Simulation summary

compound; space group; theory; r2SCAN gap with SOC [eV]; lab value
BaSO3; P2_1/m; r²SCAN+SOC; 4.84; -
MgNa2F4; Pbam; r²SCAN+SOC; 7.45; -
PH4At; P4/nmm; r²SCAN+SOC; 2.86; -
rhombohedral SbI3; -; r²SCAN+SOC; 1.85; band gap 2.3 eV
LuK3Sb2O6; P-3m1; r²SCAN+SOC; 2.98; -
ZnSb2; P21/c; r²SCAN+SOC; 0.51; -
BiAgBa2; Fm-3m; r²SCAN+SOC; 0.23; -
Hf3Pd4Bi2Sb2; I-42m; r²SCAN+SOC; 0.36; -
Sr6AsP3; P2_1/c; r²SCAN+SOC; 1.38; -
RbLi2VSe4; I-42m; r²SCAN+SOC; 1.09; -
C4H10N4O2; P2_1/c; r²SCAN+SOC; 4.68; -
ReK3TeO8; R3m; r²SCAN+SOC; 3.62; -
CsLi2Cl3; Pbcn; r²SCAN+SOC; 6.29; -
Nb2OTe4Cl10; P-1; r²SCAN+SOC; 1.15; -
TlNBr; P21/c; r²SCAN+SOC; 3.04; -
BiRb4Cs2Sb; P-6m2; r²SCAN+SOC; 0.00; -
C12H10BrN3O2S; P-1; r²SCAN+SOC; 1.98; -
C13H9N2O3ReS; P-1; r²SCAN+SOC; 1.75; -
C14H20Cl4N2O4U; P-1; r²SCAN+SOC; 2.11; -
C10H12N2O7; P1; r²SCAN+SOC; 3.17; -
C8H12Cl2O4; P2_1/c; r²SCAN+SOC; 5.67; -
UCs2O2F4; C2/m; r²SCAN+SOC; 2.61; -
(C4H4N2)(C4H4O4); P-1; r²SCAN+SOC; 3.20; -
C5H4CuNS; C2/c; r²SCAN+SOC; 1.79; -